Within DFT (r2SCAN), a Ga atom (neighbours O at 1.90, 1.98, 2.00 and 2.04 Å; H at 1.57 Å; nearest metal Ga at 2.89 Å; 1.57 Å from the defect) at interstitial H (charge -1; as H on metal; nearest metals Ga at 1.6 Å, Ga at 2.5 Å, Ga at 2.9 Å, Ga at 3.0 Å and Ga at 3.2 Å) in a-GaZnO (Ga:Zn = 2:1) (remark: such values missed their lab check; a learned potential made the glass; usually not the lowest form at this charge) is found to have a C_Q (e²qQ/h) of ⁷¹Ga of -33.4 MHz and an asymmetry parameter of the nuclear quadrupole interaction of 0.81.